1. orthorhombic MgZnO2 [Pmc2_1], Ag at the Zn position, an ordered alloy: hybrid DFT (HSE06) most positive stable charge state 1 e, lowest value of q among the stable charge states -1 e
2. surface reaction SiCl2F2(a) → SiClF2(a) + Cl(a) on the Si termination of HfSi(210) (unit cell axes b < c < a): harmonic transition-state theory on RPBE//rev-vdW-DF2 (remark: DFT didn't follow the whole path; the reactant is unbound in this method, so this means little) log10 of the forward rate coefficient in s⁻¹ at 200 °C 7.6, log10 of the forward rate coefficient in s⁻¹ at 300 °C 8.4, log10 of the forward rate coefficient in s⁻¹ at 400 °C 8.9
3. cubic triniobium aluminide [Pm-3n]: RPBE on rescaled r2SCAN geometries (remark: not checked against measurements) bulk ballistic conductance per unit area along [1-10] at 300 K 0.989 ×10¹⁵ S/m²
4. (110) NiF2, reaction Ni* + NH3(g) → Ni(NH3)* at a top Ni atom (originally bonded to 5 F), 1.20 nm² cell: rev-vdW-DF2//r2SCAN+rVV10 (remark: not checked against measurements) ΔE of ligand uptake -1.73 eV
5. reaction Cu(hfac)2* → Cu(CF3C(O)CC(CF3)O)(hfac)* + H* on Al/Cu-terminated θ-CuAl2(101), hfac: hexafluoroacetylacetonate: harmonic transition-state theory on optB88-vdW//rev-vdW-DF2 (remark: the same calculation in rev-vdW-DF2 missed its lab check on barriers; the surface itself rearranges; the barrier may be far too high, as the path may not begin at the reactant's lowest pose; it probably has a faster way to split) log10 of the reverse reaction rate per site in s⁻¹ at unit coverages and 300 °C 4.6, log10 of the reaction probability per gas-surface collision at 300 °C 0.0
6. wurtzite aluminum nitride [P6_3mc], complex formed by C at the N position and O at the N position, charge +1, spin 1/2, about C1 symmetry, nucleus: N with 4 Al at 1.89 to 1.91 Å, 3.0 Å from the atom with the most spin: r2SCAN on HSE06 geometries quadrupolar coupling constant C_Q for nitrogen-14 0.42 MHz, spin-up minus spin-down electron count in the atom's Voronoi cell 0.069 electrons
7. corundum (aluminum oxide), Tc at the Al position, in its lowest form at each charge: DD-r2SCAN (remark: not checked against measurements) (+/0) level relative to the valence band maximum 5.04 eV, pressure derivative of the (+1/0) level position above the valence-band maximum 5 meV/GPa, pressure coefficient of the energy separation from the (+1/0) level up to the CBM 46 meV/GPa
8. Rh(CH2CHCH2)3* dissociation into Rh(CH2CHCH2)2* and CH2CHCH2* on Rh(111) with 7.6 preadsorbed CO per nm², 1.57 nm² cell: r2SCAN+rVV10//rev-vdW-DF2 (remark: the same calculation in rev-vdW-DF2 missed its lab check on clean surfaces' barriers; the path may rise further; any barrier to entering the layer is left out; only an estimate, as no saddle converged; the slab's lower magnetic state isn't used) E_TS relative to the gas-phase reactant -2.15 eV
9. Co atom inserted into amorphous La2O3, charge +1, Fermi level at mid-gap, mean over cells' lowest sites: PBEsol on r2SCAN geometries (remark: not checked against measurements; a learned potential made the glass; the glass settled further in some cells; this method may prefer other sites) incorporation energy with respect to bulk Co 0.68 eV, E_sol vs. isolated Co atom -5.14 eV
10. reaction Ni(CH2CHCH2)(Cp)* + O* → Ni(CH2CHCH2)* + cyclo[CH(O)CHCHCHCH]* on Ni(111): RPBE//rev-vdW-DF2 (remark: the path may rise further; a lower minimum lies just before the saddle; only an estimate, as no saddle converged) barrier height from the separately adsorbed reactants 0.42 eV
11. hexagonal gallium nitride [P6_3mc], Li interstitial at a perfect basal screw dislocation, Burgers vector 1/3⟨11-20⟩, line along ⟨11-20⟩, core structure: shuffle set, in the middle of a six-membered ring, one defect per 12.7 Å of line: DFT (r2SCAN) (remark: this method missed its lab check in Si) binding energy to the dislocation in charge state +1 (positive = attractive) 0.19 eV
12. rutile tin dioxide [P4_2/mnm], interstitial Mg, charge +2: DFT-PBEsol smallest eigenvalue of the on-site force-constant matrix of Mg 5.2 eV/Å², on-site IFC of Mg (intermediate axis) 12.4 eV/Å², Mg self-force constant along the stiffest principal axis 29.3 eV/Å²